DFT results

Calculations on the reaction N-H* + GaCl3 → N-GaCl2* + HCl (first ligand exchange) on GaN(10-10), with one NH2 on each top Ga and one H on each top N (0.99 nm² cell) with RPBE//r²SCAN+rVV10 (remark: not checked against measurements) yield an E(pre-reaction complex) − E(surface) − E(gas-phase reactant) of -0.69 eV, an overall reaction energy ΔE (isolated reactants → isolated products) of -0.14 eV, a reaction energy from separated reactants to separated products at the most favorable site found of -0.10 eV, a reaction energy from isolated reactants to adsorbed products (before desorption) of -1.06 eV and a volatile by-product desorption energy of 0.91 eV.

With HSE06-D3(BJ)//r²SCAN+rVV10, we obtain for the ligand transfer F* + BBr3 → Br* + BFBr2, which hands Br to a top Al atom (originally bonded to 4 F and 2 O) on amorphous AlOF (A = 1.39 nm² per surface cell) (remark: not checked against measurements; one site of one small amorphous model; the starting site has a lower form) an E_ads of the reactant prior to reaction (more negative = stronger binding) of -0.72 eV, an overall reaction energy, separated reactants to separated products of -0.44 eV and a reaction energy from the separated reactants to the adsorbed products, before desorption of 0.00 eV.

With ωB97M-V//r²SCAN+rVV10, we obtain for the reaction O-H* + Sn(NMe2)4 → O-Sn(NMe2)3* + HNMe2 (first ligand exchange) on hydroxylated monoclinic ZrO2 (-111) with terminal OH, bridging OH and H2O densities of 2.3, 2.3 and 2.3 nm⁻² respectively (lateral cell area of 1.33 nm²) (remark: not checked against measurements) an adsorption energy before reaction, E(adsorbed) − E(separated) of -1.23 eV, a reaction energy ΔE, separated reactants → separated products of -0.22 eV, a reaction energy at the most stable site found, from separated reactants to separated products of -1.56 eV, a reaction energy from separated reactants to adsorbed products, before desorption of -1.27 eV and an energy of desorption of the gaseous product of 1.05 eV.

With RPBE//r²SCAN+rVV10, we obtain for the reaction Bi(CH3)3(g) → Bi(CH3)2* + CH3* (dissociative adsorption) at the two atoms of one dimer (bare As and bare As) on clean GaAs(001) with the c(4×4)β reconstruction (site: central dimer of a block, cell area: 1.28 nm²) (remark: not checked against measurements) an adsorption energy before reaction, E(adsorbed) − E(separated) of 0.17 eV and an energy change on going from the separated reactants to the product of 0.19 eV.

Calculations on the reaction O-Y(C5H5)2* + O3 → O-Y(C5H5)(C5H5O3)* (oxidant's insertion; following O-H* + YCp3 → O-Y(C5H5)2* + CpH; the grafted Y is bonded to one O and one OH of the surface) on hydroxylated (101) surface of α-cristobalite SiO2, 4.9 OH nm⁻², all single silanols (lateral cell area of 1.63 nm²) with r²SCAN+rVV10 (remark: not checked against measurements) yield an adsorption energy before reaction, E(adsorbed) − E(separated) of -0.62 eV and an energy change on going from the separated reactants to the product of -1.17 eV.

Calculations on the ligand transfer F* + Al(C2H5)3 → C2H5* + AlF(C2H5)2, which hands C2H5 to a top Al atom (originally bonded to 2 O and 2 F) on a-Al2O3 with 7.2 F/nm² (A = 1.11 nm² per surface cell) with HSE06-D3(BJ)//r²SCAN+rVV10 (remark: not checked against measurements; one patch of a glass that a learned potential made; the surface is metastable, as it has a lower form) yield an E_ads of the reactant prior to reaction (more negative = stronger binding) of -1.88 eV, an overall reaction energy, separated reactants to separated products of -0.34 eV, a reaction energy from the separated reactants to the adsorbed products, before desorption of -1.39 eV and a ΔE_des of the gaseous product of 1.05 eV.

With HSE06-D3(BJ)//r²SCAN+rVV10, we obtain for the etch step (*Si)3SiCl + H2O(g) → (*Si)2SiCl(OH) + *SiH (H2O breaking the Si-Si back bond) on chlorine-terminated silicon (111) with one Si-Cl bond per top-layer atom (1.15 nm² slab model) (remark: not checked against measurements) an E_ads = E(surface + reactant) − E(surface) − E(reactant) of -0.11 eV and an E_rxn (product minus isolated reactants) of 0.56 eV.

With r²SCAN+rVV10, we obtain for the etch step (*N)2Si(OH)2 + H3PO4(g) → (*N)Si(OH)2(OPO(OH)2)···*NH (H3PO4 adding across the Si-N back bond; once the site has reacted with 1 H2O; the site also has a dative bond to *NH2) on β-phase Si3N4(0001) with mixed surface termination, 6.0 NH2 plus 6.0 NH per nm² (A = 1.50 nm² per surface cell) (remark: not checked against measurements; a proton is already shared or passed in the adsorbed state) an E_ads of the reactant prior to reaction (more negative = stronger binding) of -1.55 eV.

Calculations on the ligand transfer F* + Zn(C2H5)2 → C2H5* + ZnF(C2H5), which hands C2H5 to a top Li atom (originally bonded to 5 F) on LiF(100) (1.18 nm² cell) with ωB97M-V//r²SCAN+rVV10 (remark: not checked against measurements) yield an E_ads of the reactant prior to reaction (more negative = stronger binding) of -0.47 eV and an overall reaction energy, separated reactants to separated products of 2.52 eV.

Calculations on the reaction OH* + H2O2 → OOH* + H2O (surface group's replacement) on wurtzite ZnO(0001) with a bridging hydroxyl coverage of 5.6 OH/nm² (lateral cell area of 1.08 nm²) with rev-vdW-DF2//r²SCAN+rVV10 (remark: not checked against measurements; the polar slab has an unscreened field) yield an adsorption energy before reaction, E(adsorbed) − E(separated) of -1.47 eV.

Calculations on the reaction GaCl(g) + H* → GaHCl* (insertion in a surface bond) at a surface N atom on hydrogen-covered AlN(000-1) (H atop 3 of 4 outermost atoms, 1.00 nm² lateral cell) with RPBE//r²SCAN+rVV10 (remark: not checked against measurements) yield an E(pre-reaction complex) − E(surface) − E(gas-phase reactant) of -0.62 eV and a relative energy of the product (non-interacting reactants taken as zero) of 0.03 eV.

With rev-vdW-DF2//r²SCAN+rVV10, we obtain for the reaction Ta(NMe2)5 → Ta(NMe2)4* + NMe2* (dissociative adsorption) on bare Cu(111) (0.88 nm² cell) (remark: not checked against measurements) an adsorption energy before reaction, E(adsorbed) − E(separated) of -1.02 eV and an energy change on going from the separated reactants to the product of -0.35 eV.